Simulation summary

Calculations on a substitutional Mo impurity at the In site in c-indium oxide (charge +2, spin 1/2, on the In site with 6 O at a mean 2.19 Å, about C2 symmetry, nucleus: Mo with 6 O at 1.87 to 2.19 Å, part of the defect and with the most spin) with HSE06 (remark: not checked against measurements) yield a ⁹⁵Mo quadrupolar coupling constant CQ of -3.39 MHz and an EFG asymmetry (Vxx − Vyy)/Vzz of 0.27. With PBEsol, we obtain for the band of the O-H stretch of hydrogen-bonded OH bonded to Si (the lower in wavenumber of 2 such; one mode per cell) at the reacting site before the step O-H* + SiMe3(OMe) → O-SiMe2(OMe)* + CH4 on amorphous SiO2 with 4.1 OH per nm² (1.5 nm² cell) (remark: such values missed their lab check in r2SCAN+rVV10; one small patch, and a learned potential made the glass) a harmonic normal-mode frequency of 3268 cm⁻¹. Calculations on a complex of a substitutional Ca impurity at the Hf site and a substitutional W impurity at the Hf site in baddeleyite-type hafnium oxide (charge -1, spin 1/2, about C1 symmetry, nucleus: O with 1 W at 1.91 Å, 1 Hf at 2.03 Å and 1 Ca at 2.22 Å, 1.91 Å from the atom with the most spin) with r²SCAN on HSE06 geometries yield a site spin magnetisation (Voronoi-cell integration) of 0.024 electrons. With HSE06 on r²SCAN geometries, we obtain for the metal atom (of those within 4 Å) whose 1s level changes most at an O vacancy (charge +2) in amorphous InZnO_x (In/Zn = 2/1) (remark: such values missed their lab check, which had only other elements; a learned potential made the glass; some sites aren't minima in HSE06; some sites include a lasting rearrangement of the glass) a mean magnitude of the ¹¹⁵In quadrupolar coupling constant C_Q over the 3 sites coordinated by 6 O of 211 MHz. Calculations on a shorted capacitor of polar (Pca21) Hf0.5Zr0.5O2 (001) on Ti-ended TiN(111) and under Ta-ended TaN(111) (8 cation planes thick, ordered alloy, rock-salt TiN and rock-salt TaN strained to fit the film, abrupt single-domain model, polarization counted from cubic fluorite, polarized toward the top interface, at the interface that the polarization points away from) with r²SCAN+rVV10 (remark: not checked against measurements) yield a vertical distance between the outermost film cations and the electrode's surface plane of 2.80 angstrom, a first-layer buckling of the electrode of 0.16 angstrom, a Q_Bader/A of the electrode's nearer half of 6.12 e/nm², an average atoms-in-molecules (AIM) charge q(O) of the film's outermost oxygen of -1.40 e and a maximum height of the film's O atoms above its outermost cation plane of 1.70 angstrom. With rev-vdW-DF2//r²SCAN+rVV10, we obtain for the reaction N-Ga(NMe2)2* + NH3 → N-Ga(NH2)(NMe2)* + HNMe2 (co-reactant's ligand exchange; following N-H* + Ga(NMe2)3 → N-Ga(NMe2)2* + HNMe2; the grafted Ga is bonded to one NH and one NH2 of the surface) on (101̄0) face of GaN with all outermost Ga singly NH₂-terminated and all outermost N singly H-terminated (simulation cell of area 0.99 nm²) (remark: r2SCAN+rVV10 missed its lab check on barriers; a higher saddle may lie on the way) an activation energy from the adsorbed state of 0.76 eV, an ETS relative to the separated reactants of 0.13 eV and an Ea,rev (from adsorbed products) of 0.31 eV. With rev-vdW-DF2, we obtain for an ordered monolayer of the phosphonic acid C11H23O3P (R-PO(OH)2 → RPO3H* + H*, R = undec-10-enyl, H* on a surface anion) on bare rutile TiO2(110) (5.23 molecules per nm², 2 per cell) (remark: this kind of calculation missed its lab check; sensitive to the slab's thickness; not every molecule is bonded to the surface; protons moved, so the layer isn't quite the equation's product) a monolayer thickness d between the uppermost atoms of the uncoated substrate and of the molecules, neglecting H of 15.3 angstrom. With DD-r²SCAN, we obtain for substitutional O in silicon (spin state with total moment 1 μB for defect charge +1 and 0 μB for defect charge 0) (remark: it has rearranged away from the named sites; a lower electronic state was found; from an extrapolated curve; such values missed their lab check) a lattice relaxation energy in charge state +1, starting from the relaxed structure of charge state 0 of 0.51 eV and a Huang–Rhys factor S for relaxation in charge state +1 from the geometry of charge state 0 of 31.